Simulation summary

We ran PBEsol+DMFT on monoclinic CaNi4Au8 [C2/m] and found that its largest lasting moment of a d shell in the paramagnet is 0.297 μB and its largest instantaneous moment of a d shell is 1.005 μB.
When GaTaO4 [Pnc2] is calculated with SevenNet-0 (machine-learned potential), the energy of formation is -2.44 eV per atom.
When a substitutional N impurity at the Se site in 2H-NbSe2 (sublattice concentration 1/16) is calculated with HSE06+D3(BJ) (remark: doubtful: the cells may differ in a second way, such as a distortion that only some of them made, so their differences needn't come from the stated change), the density of states within about 0.4 eV of the Fermi level is 0.505 states/eV per atom.
We ran DFT (PBEsol) on tetragonal BaCaPb(101) [P4/nmm] (13.3 Å thick) (remark: doubtful: the gap is so narrow that the bands may be crossed or inverted) and found that its theoretical smallest direct gap is 0.195 eV.
We ran r2SCAN meta-GGA on RbNaPb2SbAs [Cm] and found that its hole mass (harmonic mean over directions) is 0.417 m_e, its shear modulus (Hill average) is 12.23 GPa, its Young's modulus (Hill average) is 31.03 GPa, its highest zone-centre vibration of the computed cell is 174.0 cm⁻¹, its energy of mixing from RbNaPb2As2 and RbNaPb2Sb2 in the P3m1 structure is 8.266 meV/atom and its Poisson's ratio (Hill average) is 0.268.
We ran TASK on a neutral Cd vacancy in cubic CdO [Pm-3n] (24-site supercell) and found that its net spin moment of the cell is 2 μB and its largest spin moment on one atom is 0.289 μB.
When a substitutional Br impurity at the O site (next to 1 Ge and 2 Si) in orthorhombic ordered Ge0.5Si0.5O2 [Cmmm] (sublattice concentration 1/16) is calculated with SCAN, the theoretical widest gap near the Fermi level is 1.693 eV and the theoretical gap between filled and empty levels is 0.000 eV.
We ran HSE06 hybrid DFT on a neutral Cu vacancy (site 3 of 3) in Rh3Cu5 [R-3m] (32-atom cell) and found that its density of states within about 0.4 eV of the Fermi level is 0.628 states/eV per atom.
When rhombohedral Rh2Cu2Zn3 [R-3m] is calculated with DFT-LDA (remark: doubtful: it includes the strain energy of another functional's geometry), the energy of formation is -0.22 eV per atom.
We ran r2SCAN meta-GGA on orthorhombic TiSi2C3(010) [Imm2] (9.6 Å thick) and found that its surface energy is 2.45 J/m².
When a substitutional N impurity at the Se site (site 3 of 4) in 6R-TaSe2 [R3m] (sublattice concentration 1/16) is calculated with r2SCAN+D3(BJ), the lattice constant a is 3.435 Å, the lattice constant c is 38.07 Å, the mean distance from the doped site to its 3 nearest neighbours is 2.020 Å and the change in volume per atom is -1.218 %.
When rhombohedral NiTe [R3m] is calculated with HSE12s+SOC, the density of states within about 0.2 eV of the Fermi level is 0.492 states/eV per atom and the mean Fermi velocity is 6.535 10⁵ m/s.